First-principles data

| crystal | system | theory | remark | result |
|---|---|---|---|---|
| H/Si(001)-(2×1) with unrebonded SB-type steps | reaction PH3(g) + H* → PH2* + H2(g) (exchange with a surface group; the two bonds swap partners) at a surface Si atom at a step's edge, 4.73 nm² simulation cell | RPBE//r²SCAN+rVV10 | not checked against measurements | adsorption energy before reaction (negative if bound) 0.12 eV; reaction energy (from the separated reactants to the separated products) 0.29 eV; reaction energy (from the separated reactants to the adsorbed products, before desorption) 0.38 eV; desorption energy of the gaseous product -0.09 eV |
| OH-terminated α-cristobalite SiO2(101), 4.9 single SiOH/nm² | reaction O-Sn(NMe2)3* + O3 → O-Sn(NMe2)2(NMeCH2-OOOH)* (oxidant's insertion; following O-H* + Sn(NMe2)4 → O-Sn(NMe2)3* + HNMe2; the grafted Sn is bonded to one O of the surface), 1.63 nm² simulation cell | HSE06-D3(BJ)//r²SCAN+rVV10 | not checked against measurements; an electron probably moves on adsorption; the surface has already gained unpaired spins | adsorption energy before reaction (negative if bound) -0.85 eV |